The (010) surface of B2NAs [C2/m] (6.6 Å film) was studied in r2SCAN meta-GGA, where its ionisation energy equals 5.11 eV.
KYF4 [R-3m] was studied in r2SCAN meta-GGA, where its calculated minimum direct energy gap equals 8.028 eV.